First-principles data

With LAK ΔSCF on r2SCAN geometries, we obtain for an O atom (neighbours Ga at 1.91 Å (which has 4 O), Zn at 1.92 Å (4 O), Ga at 1.94 Å (4 O), Zn at 2.43 Å (4 O); 2.71 Å from the defect) at an O vacancy (charge +2; the missing O was bonded to 2 In and 2 Zn; nearest metals In at 2.0 Å, Zn at 2.2 Å, Zn at 2.3 Å, Ga at 3.4 Å and Ga at 3.8 Å) in amorphous InGaZnO4 of low density (5.24 g/cm³) (remark: not checked against measurements; a learned potential made the glass; includes a lasting rearrangement of the glass; without the cell's charged background, about 0.2 eV higher per unit of positive charge) a XPS chemical shift ΔEb of the O 1s level relative to its mean in the defect-free film of 0.80 eV.